With GGA-PBE, we obtain for BaSr$_2$MgGe$_2$O$_8$ in P$\bar{3}$m1 (ε$_{biax}$ = -3% in the (0001) plane) a strain along the (0001) plane normal of 1.116 %.